orthorhombic Al2GaHf [F222] | LDA (remark: doubtful) | extinction coefficient k at 589 nm: 2.023
Ga3Al2P4Sb [R3m], (11-20) surface, 7.9 Å film | r²SCAN+SOC (remark: doubtful: it includes the strain energy of another functional's geometry) | surface energy γ: 0.75 J m-2
CsKTl2Se4 [I422] | LDA | computed band-gap energy: 0.85 eV
cubic Bi2Ni [Pa-3], substitutional lead impurity at the bismuth site (PbBi), 1/16 substitution | r2SCAN | length of lattice vector a: 6.537 angstrom | mean distance between the dopant and its 3 nearest neighbours: 2.716 angstrom | volume change per atom: 0.009 %
(001) perovskite FeO3Y surface, 5.1 Å thick film | HSE06 (remark: doubtful: the run may have ended in a false, metastable or unconverged electronic or spin state) | E_vac − E_VBM: 6.03 eV
rhombohedral CaNi2O8P2 [R-3], neutral oxygen vacancy defect (VO) (1-fold site), supercell size: 52 atoms | r²SCAN+rVV10 | computed widest gap in the density of states around EF: 1.997 eV | computed occupied-unoccupied gap: 1.997 eV
(110) cubic Co2MgNb surface [Fm-3m], 10.6 Å thick film | HISS | computed band-gap energy: 0.00 eV
(110) orthorhombic Cl2LiO4Sb3 surface [Amm2], 5.6 Å thick film | HISS (remark: doubtful: the cell's symmetry or starting geometry may have kept it from a lower structure) | electron affinity: 2.63 eV
NbIr [P4/mmm], V substituting for Nb, 1 in 16 | r2SCAN | length of lattice vector a: 2.856 angstrom | unit cell dimension c: 3.856 angstrom | mean distance between the dopant and its 12 nearest neighbours: 2.755 angstrom | volume change per atom: -0.735 %
(100) tetragonal GaNbZr surface [I4/mmm], 5.7 Å thick film | r2SCAN | surface energy γ: 2.30 J m-2
Co5Pt4Ni4 [I4/m] | EAM (force field) | bulk modulus B: 199 GPa
(110) monoclinic LaTe3Zr surface [C2/m], 7.8 Å thick film | HSE06 | electron affinity: 4.30 eV
MoWPt4Ni3 [Cm] | PBEsol | computed band-gap energy: 0.00 eV
monoclinic Ag2CuSSe3Ta [Cm] | mBJ | electron band mass: 1.38 m_e
(010) monoclinic AlSb surface [Cm], 9.6 Å thick film | r2SCAN | work function Φ: 4.38 eV; vs observed: AlSb (zincblende, F-43m): work function 4.86 eV
tetragonal Ga2Se2Te [I41md] | PBEsol | computed widest gap in the density of states around EF: 1.577 eV | computed occupied-unoccupied gap: 1.577 eV
orthorhombic Al4CdGa4Li3Ti4 [Fmm2] | r²SCAN+SOC (remark: doubtful: it includes the strain energy of another functional's geometry) | E_form: -0.33 eV atom⁻¹
rhombohedral CdHg2S4Zn [R3m] | HSE06 | computed widest gap in the density of states around EF: 1.259 eV | computed occupied-unoccupied gap: 1.259 eV
(11-20) hexagonal BaBiCu surface [P-6m2], 9.3 Å thick film | r²SCAN+SOC | E_vac − E_VBM: 3.17 eV
Pd9AuSn2 [P4/mmm] | MS1 | average DOS within approximately ±0.4 eV of the Fermi level: 0.809 states/eV per atom
MgCdZn3Te5, (010) film, about 9 Å thick (on the ordered crystal's own axes), with O for the outermost Te | PBEsol | E_vac − E_VBM: 5.25 eV
tetragonal Ag8Rh [I4/mmm], neutral silver vacancy defect (VAg) (next to 10 Ag and 2 Rh), supercell size: 27 atoms | HSE06 | average DOS within approximately ±0.4 eV of the Fermi level: 0.337 states/eV per atom
Pd7Cu2 [P-31m], Zn substituting for Cu, 16.7% Zn | AM05 | average DOS within approximately ±0.4 eV of the Fermi level: 1.198 states/eV per atom
BrOSc, substitutional zirconium impurity at the scandium site (ZrSc) in a sheet, 1/8 substitution | r2SCAN (remark: doubtful) | electron affinity: 3.68 eV